Computed values

gas-phase dissociation ZnMeBr → ZnBr + CH3 by CCSD(T)//ωB97X-D3(BJ) (remark: not checked against measurements) -> 0 K bond dissociation energy 3.24 eV